Simulation summary

Ti3S2Se4 (P3m1) | PBE+D3(BJ) | density of states within about 0.2 eV of the Fermi energy 0.291 states/eV per atom
niobium tungsten sulfide (NbWS4) (P-6m2), +1.5% biaxial strain in the (0001) plane | r2SCAN+rVV10 | density of states within about 0.2 eV of the Fermi energy 0.426 states/eV per atom